Calculated properties

According to r2SCAN-D4//PBE0-D3(BJ), the gas-phase reaction TaCl4(O2CH) → TaHCl4 + CO2 (remark: not checked against measurements) has an enthalpy of activation at 298 K (one step) of 131.2 kJ/mol.
At the r2SCAN-D4//ωB97X-D3(BJ) level, the gas-phase ligand exchange via proton transfer TiI4 + HN(CH3)2 → Ti(N(CH3)2)I3 + HI (remark: the same calculation in ωB97M-V missed its lab check on activation energies; the saddle lies below the separated products) shows a Δ‡H at 298 K (singlet PES, referenced to separated reactants) of 13.6 kJ/mol.
At the ωB97M-V//PBE0-D3(BJ) level, the gas-phase reaction Te(tBu)2 + H2O → Te(tBu)(OH) + isobutane (remark: not checked against measurements; the barrier from the reactants' complex may be much higher) shows a ΔH‡ (298 K), one step, relative to separated reactants of 237.8 kJ/mol, a single-step activation free energy from separated reactants at 298 K and 1 bar of 278 kJ/mol, a single-step activation free energy from separated reactants at 500 K and 1 bar of 307 kJ/mol and a single-step activation free energy from separated reactants at 700 K and 1 bar of 336 kJ/mol.
According to r2SCAN+rVV10//PBE0-D3(BJ), the gas-phase reaction SiCl3N(C(CH3)(NCH3))(CH3) → CH3NC(CH3)NCH2 + SiHCl3 (remark: the same calculation in ωB97M-V missed its lab check on main-group barriers) has an activation enthalpy at 298 K (one step) of 233.7 kJ/mol.
At the ωB97M(2)//PBE0-D3(BJ) level, the gas-phase reaction SnCl4 + H2S → SnCl3(SH) + HCl (remark: not checked against measurements; the barrier from the reactants' complex may be much higher) shows a ΔH‡ (298 K), one step, relative to separated reactants of 81.5 kJ/mol.
At the CCSD(T)//ωB97X-D3(BJ) level, the gas-phase ligand exchange SiH3N(CH3)2 + Al(CH3)3 → SiH3CH3 + Al(N(CH3)2)(CH3)2 (remark: not checked against measurements) shows a Δ‡H at 298 K (singlet PES, referenced to separated reactants) of 6.4 kJ/mol.
According to ωB97M(2)//PBE0-D3(BJ), the gas-phase reaction Mo(NEt2)6 + NH3 → Mo(NH2)(NEt2)5 + HNEt2 (remark: not checked against measurements; a species has a lower, rearranged form; the barrier from the reactants' complex may be much higher) has a ΔH‡ (298 K), one step, relative to separated reactants of 296.3 kJ/mol.
At the PBE0-D3(BJ)//ωB97X-D3(BJ) level, the addition MoO2I2(g) + H2(g) → MoH(O)(OH)I2(g) (remark: not checked against measurements) shows a Δ‡H at 298 K (singlet PES, referenced to separated reactants) of 159.4 kJ/mol.
At the PBE0-D3(BJ) level, the gas-phase reaction GeH3(iBu) → GeH2 + isobutane (remark: the same calculation in ωB97M-V missed its lab check) shows an enthalpy of activation at 298 K (one step) of 235.5 kJ/mol and a Δ‡S (one step, 298 K, 1 bar) of 1 J/(mol K).
According to ωB97M-V//PBE0-D3(BJ), the gas-phase reaction BCl2(NMe2) → BHCl2 + MeN=CH2 (remark: not checked against measurements) has an enthalpy of activation at 298 K (one step) of 270.0 kJ/mol, a Gibbs free energy of activation at 298 K and 1 bar (one step) of 269 kJ/mol, a Gibbs free energy of activation at 500 K and 1 bar (one step) of 269 kJ/mol and a Gibbs free energy of activation at 700 K and 1 bar (one step) of 269 kJ/mol.
At the PW6B95-D3(BJ)//ωB97X-D3(BJ) level, the gas-phase ligand exchange Mo(CH2CHCH2)Cp(CO)2 + SiH2Cl2 → MoCpCl(CO)2 + SiH2ClCH2CHCH2 (remark: not checked against measurements; part of the path wasn't followed, so the barrier may be higher) shows a Δ‡H at 298 K (singlet PES, referenced to separated reactants) of 143.7 kJ/mol.
At the PBE0-D3(BJ)//ωB97M-V level, the gas-phase reaction Hf(MeCp)2Me(OMe) + NH3 → Hf(MeCp)2Me(NH2) + MeOH (remark: not checked against measurements; the barrier from the reactants' complex may be much higher) shows a ΔH‡ (298 K), one step, relative to separated reactants of 72.4 kJ/mol.
At the CCSD(T)//PBE0-D3(BJ) level, the gas-phase reaction Zr(OEt)4 + HF → ZrF(OEt)3 + EtOH (remark: not checked against measurements; the saddle lies below the separated products; the reactants first form a complex; the barrier from the reactants' complex may be much higher) shows a ΔH‡ (298 K), one step, relative to separated reactants of -39.5 kJ/mol.
According to ωB97M(2)//PBE0-D3(BJ), the gas-phase reaction SiMe3(NiPr2) → SiMe3(NHiPr) + propene (remark: not checked against measurements) has an enthalpy of activation at 298 K (one step) of 281.1 kJ/mol.
According to PBE0-D3(BJ), the gas-phase reaction TiCp2Me2 + SiH4 → TiCp2HMe + SiH3Me (remark: not checked against measurements) has a ΔH‡ (298 K), one step, relative to separated reactants of 104.5 kJ/mol and a ΔS_act at 298 K, 1 bar (one step, reactants at infinite separation) of -171 J/(mol K).
According to CCSD(T)//ωB97X-D3(BJ), the addition MoO2Br2(g) + SiH4(g) → MoO(SiH3)(OH)Br2(g) (remark: not checked against measurements; its basis overbinds saddles with such heavy atoms, so the barrier is probably too low) has a Δ‡H at 298 K (singlet PES, referenced to separated reactants) of 174.1 kJ/mol.